DFT results

| compound | symmetry | theory | result | experiment |
|---|---|---|---|---|
| LaPdSn | P-62m | DFT-PBE | ρ 8.28 g/cm^3; cohesion energy 4.64 eV atom⁻¹; density of states at the Fermi level 0.28 per eV per atom | - |
| Ca3CuOsO6 | R-3c | DFT-r2SCAN | ρ 5.78 g/cm^3; cohesion energy 5.43 eV atom⁻¹ | - |
| Ba2NiSi3 | P-62m | DFT-PBE | ρ 4.29 g/cm^3; energy relative to competing phases 127 meV per atom; cohesion energy 4.07 eV atom⁻¹; density of states at the Fermi level 0.70 per eV per atom | - |
| BiCmCl6 | P-3 | r2SCAN+rVV10 | ρ 5.61 g/cm^3; energy relative to competing phases 4 meV per atom; cohesion energy 3.74 eV atom⁻¹ | - |
| AgCrTe₂ | R3m, rhombohedral | r2SCAN+rVV10 | ρ 6.67 g/cm^3; energy relative to competing phases 39 meV per atom; cohesion energy 3.26 eV atom⁻¹ | - |
| CsMgBi | P4/nmm, tetragonal | r2SCAN+rVV10 | ρ 5.40 g/cm^3; energy relative to competing phases -136 meV per atom; cohesion energy 2.36 eV atom⁻¹ | - |
| BiCuS₂ | R-3m, rhombohedral | r2SCAN+rVV10 | ρ 7.14 g/cm^3; energy relative to competing phases 122 meV per atom; cohesion energy 3.46 eV atom⁻¹ | BiCuS2 (emplectite, Pnma): density 6.429 g/cm³ (calculated from X-ray cell) |
| RbCr(SeO₄)₂ | P-3, trigonal | DFT-r2SCAN | ρ 3.85 g/cm^3; energy relative to competing phases -21 meV per atom; cohesion energy 3.98 eV atom⁻¹ | - |
| Mn₃Al₂Si₄ | C2, monoclinic | DFT-r2SCAN | ρ 5.12 g/cm^3; energy relative to competing phases 69 meV per atom; cohesion energy 4.17 eV atom⁻¹; density of states at the Fermi level 0.13 per eV per atom | - |
| BaMnSi2O6 | Fdd2 | r2SCAN+U | ρ 3.53 g/cm^3; energy relative to competing phases 164 meV per atom | - |
| Zr2NbI6 | P-1 | r2SCAN+D4 | ρ 5.56 g/cm^3; energy relative to competing phases 146 meV per atom | - |
| Rb₃LuBr₆ | P2₁/c, monoclinic | DFT-PBE | ρ 3.72 g/cm^3; energy relative to competing phases -34 meV per atom; cohesion energy 3.31 eV atom⁻¹ | - |
| Rb₄Au₄CdTl | C2/m, monoclinic | DFT-r2SCAN | ρ 6.67 g/cm^3; cohesion energy 2.20 eV atom⁻¹; density of states at the Fermi level 0.38 per eV per atom | - |
| Fe₅Pd₃B | P-62m, hexagonal | DFT-PBE | ρ 8.97 g/cm^3; energy relative to competing phases 213 meV per atom; cohesion energy 4.60 eV atom⁻¹; density of states at the Fermi level 0.80 per eV per atom | - |
| La₄Mn₃HfO₁₂ | P-1, triclinic | DFT-PBE | ρ 6.84 g/cm^3; energy relative to competing phases 39 meV per atom; cohesion energy 6.44 eV atom⁻¹ | - |
| SbAsCl₂F₆ | Pmmn, orthorhombic | r2SCAN+D4 | ρ 3.39 g/cm^3; energy relative to competing phases 19 meV per atom | - |